Simulation summary

r²SCAN run on In2GaPBi2 (space group I-4m2, #119), under +2.4% shear between [001] and [110] finished: avg. NN distance rNN = 2.674 angstrom, shortest In–neighbor distance in the first coordination shell = 2.623 angstrom, d_max from In to its first coordination shell = 2.885 angstrom
GGA-PBEsol run on full-Heusler GaMnCo2, -2.4% strain along the [110] axis, no transverse cell relaxation finished: avg. NN distance rNN = 2.400 angstrom, shortest Ga–neighbor distance in the first coordination shell = 2.401 angstrom, d_max from Ga to its first coordination shell = 2.438 angstrom
r2SCAN+D3(BJ) run on InSiTe3 (space group P-31m, #162), under +1.5% shear between [11-20] and [1-100] finished: avg. NN distance rNN = 2.565 angstrom, shortest Si–neighbor distance in the first coordination shell = 2.308 angstrom, d_max from Si to its first coordination shell = 2.512 angstrom
r²SCAN run on AlTi5ZrP2 (space group Amm2, #38), fixed ZrTi5AlAs2 cell finished: avg. NN distance rNN = 2.630 angstrom, ⟨dNN⟩ (P site, 9-fold coordination) = 2.724 angstrom